DFT results

crystal & theory & sheet resistance [Ω/sq] & active dopant at the surface [10¹⁹ cm⁻³] \\
\hline
22-nm-thick silicon with 4×10²⁰ P atoms/cm³ on a wafer with 1×10¹⁸ In atoms/cm³ following heat treatment at 1250 °C for 0.0018 s & PBEsol & 217 & 34.8 \\